Calculated properties

[DFT (r2SCAN)] orthorhombic NiRu2Al3 [Cmmm], (131) surface plane, treated as non-magnetic: WF = 4.72 eV